DFT results

ordered In₀.₂₅Al₀.₇₅P (No. 215), Ce-on-In substitution, alloy with ordered site occupancies; DD-RSH-CAM; shortest Ce–P separation, defect charge +1: 2.63 angstrom; Ce displacement from the ideal lattice site, charge state +1: 0.03 angstrom; shortest Ce–P separation, defect charge 0: 2.74 angstrom; Ce displacement from the ideal lattice site, charge state 0: 0.04 angstrom